First-principles data

1. CaRhCl₆ (space group R3̄, #148): optPBE-vdW computed band gap 0.0 eV
2. Sr2Ta2O7 (space group Cmcm): DFT-r2SCAN (remark: doubtful) hole mass (harmonic mean over directions) 1.841 m_e
3. Rb2SrCdSb2 (space group P-4m2): r2SCAN+D4+SOC computed band gap 0.8 eV
4. KCaBi (space group P4/nmm): optB88-vdW lowest optical phonon at the zone centre (negative if imaginary) 55.35 cm⁻¹
5. Zr₂SnSe₆ (space group P3̄1m, #162): r2SCAN+rVV10 energy of formation -1.1 eV/atom
6. Ti₈Ir (space group I4/mmm, #139), pressure: 12 GPa: GFN1-xTB (tight binding) volume 16 Å³/atom
7. Ge₂Si₂C (space group Imm2, #44): PET-OMat-S (machine-learned potential) shear modulus (Hill average) 61.32 GPa, Young's modulus (Hill average) 152.3 GPa, Poisson's ratio (Hill average) 0.242, Vickers hardness (empirical estimate) 9.259 GPa, longitudinal speed of sound in a polycrystal 6.633 km/s, transverse speed of sound in a polycrystal 3.869 km/s
8. Ba3Mg3In2Ga (space group P-62m): r2SCAN+SOC (remark: doubtful) density of states within about 0.2 eV of the Fermi level 0.893 states/eV per atom
9. C8H32B6CrO2 (space group P21/c), at 3 GPa: r2SCAN+SOC (remark: not the ground state; doubtful: the run may have ended in a false, metastable or unconverged electronic or spin state) net moment 0.0 μB/atom
10. ZrFeH (space group Pmma, #51): DFT-PBEsol energy of formation -0.3 eV/atom
11. LaFe₁₂ (space group I4/mmm, #139): SOGGA net moment 2.1 μB/atom
12. Rb₂GeSb₂ (space group Ibam, #72), at the lattice parameters of Rb₂SnSb₂: DFT-PBEsol computed band gap 0.5 eV
13. PbCuF₄ (space group C2/m, #12): DFT-r2SCAN volume 15 Å³/atom
14. Rh₅Cu₂ (space group Immm, #71), +1.2% uniaxial strain parallel to [001]: DFT-PBEsol energy relative to the unstrained cell 1.558 meV/atom, uniaxial stress, positive in tension 3.273 GPa
15. HfMo₂Se₂Te₄ (space group P3m1, #156): r2SCAN+rVV10 volume 26 Å³/atom
16. Ti₃Mo₅ (space group P4/mmm, #123), -2.4% isotropic strain within the (110) plane: r2SCAN+SOC volume 15 Å³/atom
17. Ga2TeSe (space group P-6m2), P-6m2 order with 0% unlike pairs: MACE-MPA-0+D3(BJ) (machine-learned potential) energy of formation -0.4 eV/atom
18. LiNbO3-type MgTiO₃ (space group R3c, #161), -2% isotropic strain within the (0001) plane: DD-RSH-CAM computed smallest direct gap 6.936 eV; vs measured: unstrained MgTiO3 (R-3): band gap 3.7 eV (298 K)
19. Cd₆Se₅Te (space group P3̄m1, #164): DFT-r2SCAN volume 24 Å³/atom
20. MgZn₃Se₃Te (space group Amm2, #38): DFT-PBEsol hole mass (harmonic mean over directions) 0.234 m_e, shear modulus (Hill average) 22.83 GPa, Young's modulus (Hill average) 60.33 GPa, Poisson's ratio (Hill average) 0.321, longitudinal speed of sound in a polycrystal 4.202 km/s
21. Ni₅LiP (space group P4/mmm, #123), +4.5% uniaxial strain parallel to [110]: PET-OMat-S (machine-learned potential) volume 11 Å³/atom
22. CaB2O4 (space group I4/m): DFT-PBEsol elastic constant C13 -15.64 GPa, elastic constant C33 388.9 GPa, elastic constant C44 22.51 GPa, Poisson's ratio (Hill average) 0.213, longitudinal speed of sound in a polycrystal 6.559 km/s, transverse speed of sound in a polycrystal 3.962 km/s
23. PSe2 (space group C2): DFT (LDA) hole mass (harmonic mean over directions) 1.342 m_e
24. Cr₆AgSe₈ (space group R3̄, #148): DFT (LDA) volume 17 Å³/atom